Calculated properties

At the HSE06 ΔSCF level, an added Br atom (bonded to 1 Si at 2.25 Å; 0.5 Å into the amorphous SiO2 from the Si0.75Ge0.25/SiO2 interface at the channel's upper face) at a Si dangling bond (backed by one Ge, one O and one Si) with added Br (charge 0; 0.2 Å into the Si0.75Ge0.25 from the Si0.75Ge0.25/SiO2 interface at the channel's upper face) in a stack of HfO₂/SiO₂ on Si₀.₇₅Ge₀.₂₅(001) pseudomorphically strained to Si (remark: atoms' shifts narrowly missed their lab check; one small model of the interface; the alloy is an ordered stand-in) shows a Br 3d5/2 BE referenced to the Si₀.₇₅Ge₀.₂₅ VBM (calibrated to a single experimental peak) of 68.83 eV.